Computed values

Q: What does r2SCAN give for a native aluminum interstitial in AlRh (space group Pm-3m) (Al-Al dumbbell on the Al site, approximately along ⟨01-1⟩)?
A: The ΔV<sub>rel</sub>, 108-site supercell is 26.7 Å3.

Q: What does PBEsol give for substitutional sulfur in α-Ge (neutral charge state) (remark: rough, as its electronic state depends on the k-points)?
A: The S–Ge distance to the 4 nearest Ge neighbors is 2.52 Å.

Q: What does optB88-vdW//rev-vdW-DF2 give for HCl/MoSi<sub>2</sub>(10-11) (hexagonal phase, Si termination) (remark: the same calculation in rev-vdW-DF2 missed its lab check on binding energies; some starts fell apart, so it may be short-lived)?
A: The harmonic free energy of adsorption at 10 Pa and 200 °C is 0.66 eV, the harmonic free energy of adsorption at 10 Pa and 300 °C is 0.85 eV and the harmonic free energy of adsorption at 10 Pa and 400 °C is 1.04 eV.

Task: estimate the PBEsol ΔSCF on r2SCAN+rVV10 geometries result for a C atom (in C6H6N; bonded to N and 2 C) of the adsorbed product of the step OH* + aniline → NHPh* + H2O on hydroxylated (001) surface of anatase TiO<sub>2</sub> with 4.7 terminal OH groups per nm² (surface coverage 0.78 nm⁻²) (remark: not checked against measurements; the real surface's full reconstruction is left out; the product may have lower forms).
Answer: binding-energy shift ΔE<sub>b</sub> of the C 1s photoemission peak from that of C bound to N and 2 C in gaseous benzenamine -0.67 eV

Q: What does B2GP-PLYP-D3(BJ)//ωB97X-D3(BJ) give for the gas-phase dissociative electron attachment e⁻ + Mg(O2CH)2 → Mg(O2CH)⁻ + O2CH (remark: not checked against measurements)?
A: The thermochemical threshold at 0 K is 4.80 eV.

Task: estimate the r2SCAN result for the Al_Cu–Ru_Cu defect pair in Cu (space group Fm-3m) (supercell with 108 lattice sites) (remark: this method missed its lab check on indium's pairs in Cu and Ag).
Answer: E<sub>bind</sub> for the most energetically favourable geometry found (positive if bound) 0.263 eV

Q: What does a collision-limit estimate on ωB97M(2)//PBE0-D3(BJ) give for the gas-phase reaction [Zn(NCO)2]2 → 2 Zn(NCO)2 (remark: not checked against measurements)?
A: The log10 of the upper limit to the high-pressure-limit rate constant (s⁻¹) at 200 °C is 5.5, the log10 of the upper limit to the high-pressure-limit rate constant (s⁻¹) at 300 °C is 7.8 and the log10 of the upper limit to the high-pressure-limit rate constant (s⁻¹) at 400 °C is 9.5.

Task: estimate the scalar-relativistic PBE0 result for an isolated system of one neutral cobalt atom and one neutral bismuth atom (ΔE = E<sub>pair</sub> − ΣE_atom, lowest electronic state identified) (remark: not checked against measurements; lacks spin-orbit coupling, which matters here).
Answer: two-body interaction energy at 1.6 Å separation 13.37 eV, two-body interaction energy at 1.8 Å separation 4.331 eV, two-body interaction energy at 2 Å separation 0.574 eV and two-body interaction energy at 2.2 Å separation -0.925 eV